DFT results

WC predicts that the Fe-Pt-Ni compound FePtNi (space group P3m1, trigonal) (-1% isotropic strain within the (0001) plane) has an electronic DOS in a window of about ±0.2 eV centered on the Fermi energy of 0.853 states/eV per atom, a Fermi-surface average of vF of 4.101 10⁵ m/s, a DOS spin polarization near EF of -56.53 % and a largest local magnetic moment (spin contribution) of 2.809 μB.

PBEsol+SOC gives NbN (space group Fm-3m) (remark: doubtful) an electronic DOS in a window of about ±0.2 eV centered on the Fermi energy of 0.434 states/eV per atom.

rSCAN gives the tantalum niobium carbide TaNb4C5 (space group C2/m, monoclinic) (cell parameters taken from TaNb4N5) an electronic DOS in a window of about ±0.2 eV centered on the Fermi energy of 0.325 states/eV per atom.

WC gives the Zr-Fe-Pd compound Zr2FePd3 (space group R-3m, rhombohedral) an electronic DOS in a window of about ±0.2 eV centered on the Fermi energy of 1.103 states/eV per atom, a DOS spin polarization near EF of -35.77 % and a largest local magnetic moment (spin contribution) of 2.464 μB.

TPSS predicts that B11 TiAu has an electronic DOS in a window of about ±0.2 eV centered on the Fermi energy of 0.529 states/eV per atom.

PBEsol gives the cobalt nickel silicide CoNiSi2 (space group P4/mmm, tetragonal) (-1.2% isotropic strain within the (100) plane) an electronic DOS in a window of about ±0.2 eV centered on the Fermi energy of 0.517 states/eV per atom, a strain energy of 1.223 meV/atom and an average in-plane stress (tensile positive) of -1.393 GPa.

r2SCAN predicts that Fe (space group Fm-3m, cubic) (remark: doubtful) has an electronic DOS in a window of about ±0.2 eV centered on the Fermi energy of 1.602 states/eV per atom and a Fermi-surface average of vF of 3.753 10⁵ m/s.

LDA predicts that the Fe-Pt-Ni compound Fe2PtNi (space group Pmm2, orthorhombic) (ε_biax = -1.5% in the (010) plane, all other strains zero) has an electronic DOS in a window of about ±0.2 eV centered on the Fermi energy of 0.941 states/eV per atom, a Fermi-surface average of vF of 2.786 10⁵ m/s, a DOS spin polarization near EF of -14.80 %, a largest local magnetic moment (spin contribution) of 2.522 μB, a strain energy of 9.995 meV/atom and an average in-plane stress (tensile positive) of -9.534 GPa.

PBE predicts that the Ti-W compound TiW2 (space group Cmmm, orthorhombic) has an electronic DOS in a window of about ±0.2 eV centered on the Fermi energy of 0.983 states/eV per atom.

WC predicts that L10 NiMn has an electronic DOS in a window of about ±0.2 eV centered on the Fermi energy of 0.709 states/eV per atom, a Fermi-surface average of vF of 3.563 10⁵ m/s, a DOS spin polarization near EF of -58.45 % and a largest local magnetic moment (spin contribution) of 3.483 μB.

r2SCAN predicts that RhPtAl2 (space group P4/mmm) has an electronic DOS in a window of about ±0.2 eV centered on the Fermi energy of 0.383 states/eV per atom and a Fermi-surface average of vF of 6.144 10⁵ m/s.

PBE gives Sc3CoC4 (space group Immm) (+2% biaxial strain in the (001) plane) (remark: doubtful: the k-mesh, or the interpolation on it, may be too coarse) an electronic DOS in a window of about ±0.2 eV centered on the Fermi energy of 0.407 states/eV per atom.

PBEsol gives the titanium arsenide TiAs (space group P63/mmc, hexagonal) an electronic DOS in a window of about ±0.2 eV centered on the Fermi energy of 0.422 states/eV per atom.

AM05 gives the Mn-Fe-Ni compound MnFe2Ni3 (space group P2/m, monoclinic) (-0.75% isotropic strain within the (001) plane) an electronic DOS in a window of about ±0.2 eV centered on the Fermi energy of 1.027 states/eV per atom, a DOS spin polarization near EF of 25.10 % and a largest local magnetic moment (spin contribution) of 2.396 μB.

PBE gives the tantalum niobium nitride Ta2NbN3 (space group Cm, monoclinic) (-2.4% isotropic strain within the (001) plane) (remark: doubtful) an electronic DOS in a window of about ±0.2 eV centered on the Fermi energy of 0.051 states/eV per atom.

PBEsol gives TiRu2Cu (space group P4/mmm) an electronic DOS in a window of about ±0.2 eV centered on the Fermi energy of 1.145 states/eV per atom and a Fermi-surface average of vF of 3.284 10⁵ m/s.

LDA gives alpha′-Ag3In (space group Pm-3m) (at 10 GPa) (remark: doubtful) an electronic DOS in a window of about ±0.2 eV centered on the Fermi energy of 0.271 states/eV per atom.

optB88-vdW gives the La-Ni-Zn compound LaNi4Zn (space group P-6m2, hexagonal) an electronic DOS in a window of about ±0.2 eV centered on the Fermi energy of 0.668 states/eV per atom.

MS2 gives TaSiGe (space group F222, orthorhombic) an electronic DOS in a window of about ±0.2 eV centered on the Fermi energy of 0.265 states/eV per atom.

PBE gives the hafnium zirconium tungsten nitride Hf2ZrWN4 (space group Cmmm, orthorhombic) an electronic DOS in a window of about ±0.2 eV centered on the Fermi energy of 0.335 states/eV per atom.

vdW-DF-cx gives Pb2SbNbTe6 (space group P-3m1, trigonal) (cell parameters taken from Ba2SbNbTe6) an electronic DOS in a window of about ±0.2 eV centered on the Fermi energy of 0.597 states/eV per atom.

PBEsol predicts that the tungsten titanium silicide WTi3Si4 (space group Pm, monoclinic) (-1% strain applied along the [100] axis) has an electronic DOS in a window of about ±0.2 eV centered on the Fermi energy of 0.571 states/eV per atom, a strain energy of 1.396 meV/atom and a uniaxial stress σ (positive in tension) of -3.063 GPa.

LDA predicts that Ga3Al2N3As2 (space group R3m, rhombohedral) has an electronic DOS in a window of about ±0.2 eV centered on the Fermi energy of 0.185 states/eV per atom.

PBEsol predicts that the Li-Ag-In compound Li2Ag3In3 (space group Cm, monoclinic) (ε_biax = +3% in the (001) plane, all other strains zero) (remark: doubtful: the k-mesh, or the interpolation on it, may be too coarse) has an electronic DOS in a window of about ±0.2 eV centered on the Fermi energy of 0.325 states/eV per atom.